Calculated properties

the reaction Ru(CH3C(O)CHC(CH2)O)(acac)* → Ru(acac)* + CH3C(O)CHC(CH2)O* on Ru(10-15) (acac: acetylacetonate) was studied in RPBE//rev-vdW-DF2 (remark: this method puts whole depositions too far uphill), where its reaction energy (each species adsorbed separately) equals 0.00 eV.
Within rev-vdW-DF2, the reaction Mo(PhEt)* + O* → Mo* + cyclo[C(CH2CH3)CHCH(O)CHCHCH]* on Mo(111) (PhEt: ethylbenzene) (remark: this method puts whole depositions too far uphill) is found to have a reaction energy (each species adsorbed separately) of 1.66 eV.